Task: estimate the r2SCAN result for ScTiNi2Sn2 (space group R3m).
Answer: Sn 5s orbital occupancy per atom 1.4, Sn 5s-band center vs. EF (occupied states) -7.48 eV, Sn 5p orbital occupancy per atom 3.2 and Sn 5p-band center vs. EF (occupied states) -2.37 eV

Task: estimate the r2SCAN result for ZnP3 (space group Pmmn).
Answer: Zn 3d orbital occupancy per atom 10, Zn 3d-band center vs. EF (occupied states) -7.77 eV, P 3p orbital occupancy per atom 3.7 and P 3p-band center vs. EF (occupied states) -4.81 eV